First-principles data

half-Heusler ScNiSb, nitrogen-on-antimony substitution (N_Sb) | HSE (remark: further charges may be stable) | (0/-) thermodynamic transition level above the valence band edge 0.07 eV | (0/-) thermodynamic transition level below the conduction band edge 0.32 eV
Cu2CdSnS4 (Pmn21), Sb on Sn's site | HSE (remark: further charges may be stable) | (+/-) thermodynamic transition level above the valence band edge 0.65 eV | (+/-) thermodynamic transition level below the conduction band edge 0.48 eV
tetragonal LiCa2C3H (P4/mbm, no. 127), carbon vacancy defect (Vac_C), Wyckoff position 2d (0, 0.5, 0) | DD-RSH-CAM | (-/2-) thermodynamic transition level above the valence band edge 2.02 eV | (-/2-) thermodynamic transition level below the conduction band edge 0.31 eV
monoclinic Cu2HgSiTe3S (Cm, no. 8), cobalt-on-copper substitution (Co_Cu) | HSE | (+/0) thermodynamic transition level above the valence band edge 0.40 eV | (+/0) thermodynamic transition level below the conduction band edge 0.38 eV
rhombohedral B6P (boron subphosphide) (R-3m, no. 166), phosphorus vacancy defect (Vac_P) | HSE | (+/0) thermodynamic transition level above the valence band edge 1.12 eV | (+/0) thermodynamic transition level below the conduction band edge 2.10 eV | (0/-) thermodynamic transition level above the valence band edge 1.28 eV | (0/-) thermodynamic transition level below the conduction band edge 1.93 eV | (-/2-) thermodynamic transition level above the valence band edge 2.58 eV | (-/2-) thermodynamic transition level below the conduction band edge 0.63 eV
tetragonal Bi2OS2 (P4/nmm, no. 129), lead-on-bismuth substitution (Pb_Bi), Wyckoff 2c, x = 0.25, y = 0.25, z = 0.63 | HSE (remark: further charges may be stable) | (0/-) thermodynamic transition level above the valence band edge 0.02 eV | (0/-) thermodynamic transition level below the conduction band edge 1.26 eV
monoclinic Cu2CdGeTeS3 (Cm, no. 8), fluorine-on-sulfur substitution (F_S), 2a site at (0.88, 0, 0.73) | DD-RSH-CAM | (+/-) thermodynamic transition level above the valence band edge 0.94 eV | (+/-) thermodynamic transition level below the conduction band edge 0.57 eV
alpha-Bi2O3 (P21/c), Bi vacancy, site 4e at 0.02 0.18 0.36 | HSE | (0/3-) thermodynamic transition level above the valence band edge 0.91 eV | (0/3-) thermodynamic transition level below the conduction band edge 2.46 eV
orthorhombic Ba5Sb4 (Cmce, no. 64), germanium-on-antimony substitution (Ge_Sb), frac. coords [0, 0.11, 0.61], Wyckoff symbol 8f | DD-RSH-CAM (remark: further charges may be stable) | (0/-) thermodynamic transition level above the valence band edge 0.16 eV | (0/-) thermodynamic transition level below the conduction band edge 0.63 eV
rhombohedral BiInSe3 (R3m, no. 160), bismuth vacancy defect (Vac_Bi) | HSE | (+/3-) thermodynamic transition level above the valence band edge 0.48 eV | (+/3-) thermodynamic transition level below the conduction band edge 0.74 eV
rhombohedral lanthanum aluminum oxide (R-3c, no. 167), nitrogen-on-oxygen substitution paired with a fluorine-on-oxygen substitution (N_O–F_O) | PBE0 (remark: the host may rearrange around F_O–N_O(+3)) | (4+/3+) thermodynamic transition level above the valence band edge 1.49 eV
Zn2GaO2N (Cmc21), C on O's site | r²SCAN with HSE06 band edges | (4+/2+) thermodynamic transition level above the valence band edge 0.76 eV | (4+/2+) thermodynamic transition level below the conduction band edge 1.88 eV